Task: estimate the r2SCAN+rVV10 result for Sn-alloyed polar Pca2₁ ZrO2 with Sn on 6.25% of cation sites (zero stress, single Zr30Sn2O64 SQS, homogeneous polarization switching via Pbcm, O ions crossing the cation planes).
Answer: mean travel of the anions relative to the cations 0.712 Å and effective charge of an anion over its travel -2.03 e

Task: estimate the RPBE + a wind-force scattering model result for the hop of a single Zr impurity into an adjacent Ta vacancy in tantalum metal (Ta) (space group Im-3m) (jump distance 2.86 Å, fractional displacement (0.5, 0.5, 0.5)) (remark: the same calculation in r2SCAN missed its lab check; its sign is often wrong in transition metals).
Answer: electron-wind coefficient K, the wind's effective charge times the resistivity (negative if pushed along the electron flow) (current along the jump) 88 μΩ cm

Q: What does BEEF-vdW on rev-vdW-DF2 geometries give for an ordered monolayer of the carboxylic acid C11H5F17O2 (R-COOH → RCOO* + H*, R = 1H,1H,2H,2H-perfluorodecyl, H* on a surface anion) on bare α-Al2O3(0001) (2.04 molecules per nm², 2 per cell) (remark: this kind of calculation missed its lab check; such changes were mostly too negative; a surface atom has sunk, which raises the work function, and another form may be as low)?
A: The change in work function on coating (the step in the vacuum level, with no band bending) is 0.32 eV.

Q: What does transition-state theory on r2SCAN-D4//PBE0-D3(BJ) give for the gas-phase reaction Si(nBu)F3 → SiHF3 + C4H8 (C4H8: 1-butene) (remark: not checked against measurements)?
A: The log10 of the high-pressure rate constant in s⁻¹ (200 °C) is -21.3, the log10 of the high-pressure rate constant in s⁻¹ (300 °C) is -15.2 and the log10 of the high-pressure rate constant in s⁻¹ (400 °C) is -11.0.

Task: estimate the LAK on r2SCAN geometries result for an In atom (bonded to 6 O; 3.87 Å from the defect) (the higher in coupling of 2 such) at an O vacancy holding two H (charge 0; as two H on metals; the missing O was bonded to 2 In and 2 Zn; nearest metals Zn at 2.0 Å, In at 2.1 Å, In at 2.2 Å, Zn at 2.5 Å and Zn at 3.4 Å) in amorphous In-Ga-Zn oxide (In:Ga:Zn = 2:1:1) (remark: such values missed their lab check, which had only other elements; a learned potential made the glass).
Answer: quadrupole coupling C_Q of ¹¹⁵In 237 MHz

Task: estimate the HSE06 on r2SCAN geometries result for a Zn atom (bonded to 4 O; 3.34 Å from the defect) at interstitial H (charge -1; as H on metal; nearest metals Zn at 1.6 Å, Zn at 1.8 Å, Zn at 1.9 Å, Zn at 3.3 Å and Zn at 3.4 Å) in amorphous gallium-zinc oxide (1:5 Ga:Zn) (remark: such values missed their lab check; a learned potential made the glass; usually not the lowest form at this charge).
Answer: quadrupole coupling C_Q of ⁶⁷Zn 27.1 MHz

Task: estimate the r2SCAN+rVV10 result for the reaction BCl3 → BCl2* + Cl* (dissociative adsorption) on bare Si(100), with buckled dimers (p(2×2)) (1.18 nm² surface cell).
Answer: change in the cell's outward dipole (with the products adsorbed, from the surface before the step) -0.08 e Å

Q: What does r2SCAN+rVV10 give for the polar Pca2₁ phase of HfO2 with 3.12 cat.% Sr and compensating vacancies on 1.56% of O sites ((111)-oriented film at +1% biaxial strain, single Hf31SrO63 special quasirandom structure)?
A: The volume per cation site is 33.75 Å³, the mean polar displacement of the anions from their fluorite sites is 0.273 Å and the mean in-plane stress (positive if tensile) is 3.6 GPa.